Calculated properties

[r²SCAN] MgMnRh2 in P4/mmm: DOS within ~0.4 eV of E_F = 0.640 states/eV per atom, largest atomic spin magnetic moment = 3.940 Bohr magnetons
[LDA] CaAu2AgZn2 in P-3m1: DOS within ~0.2 eV of E_F = 0.354 states/eV per atom
[HSE06] Mg2CdZnO4 in Cmmm: computed band gap E_g = 2.4 eV
[r²SCAN] Sr2Pt3AgAl4 in P-4m2, calcium dopant on a strontium site, substituted fraction x = 1/8: lattice parameter a = 4.438 Å, unit cell dimension c = 10.18 Å, ⟨d⟩ from the doped site to its 16 NNs = 3.357 Å, relative change in volume per atom = -0.645 %
[LDA] (110)-oriented half-Heusler TiRhSb surface in F-43m, slab thickness = 10.7 Å: CBM depth below vacuum = 4.4 eV
[LDA] B3PAsSb in Cm, neutral vacant antimony site, vs. pure elements, 36 atoms/cell (remark: doubtful: it includes the strain energy of another functional's geometry): E_f = 4.7 eV
[PBEsol] ordered HfS1.6Se0.4, neutral vacant selenium site in a sheet, 30-atom simulation cell (remark: doubtful: the moment doesn't fit the electron count, so bands are partly filled on this k-mesh): net spin magnetization integrated over the cell = 0.667 Bohr magnetons, largest atomic spin magnetic moment = 0.062 Bohr magnetons
[r2SCAN+D3(BJ)-ATM] LaPt2SnP in Cmme, arsenic dopant on a phosphorus site, substituted fraction x = 1/6 (remark: doubtful: the average over energy may be far from the value at the Fermi level itself, and can even change the other way): DOS within ~0.4 eV of E_F = 0.449 states/eV per atom
[AM05] Ba3SrMg2S4Br4 in Amm2 (remark: doubtful): harmonic mean of the directional hole effective masses = 0.765 m0
[r2SCAN+SOC] (11-20)-oriented KLiHgF6 surface in P312, slab thickness = 5.4 Å: IP = 8.1 eV
[LDA] Y2Pt in Pnma, gold dopant on a platinum site, substituted fraction x = 1/8: DOS within ~0.4 eV of E_F = 0.947 states/eV per atom
[HSE06] MgHgZn2TeSe3 in P1: arithmetic mean of the Voigt and Reuss shear moduli = 20.93 GPa, Young's modulus E in the Hill approximation = 55.32 GPa, energy of mixing ΔE_mix (reference states: MgHgZn2Te4 and MgHgZn2Se4, both in space group I-4) = 10.37 meV per atom, ν_VRH = 0.321, speed of sound (longitudinal, polycrystalline) = 3.780 km s⁻¹, aggregate shear-wave velocity V_S = 1.939 km s⁻¹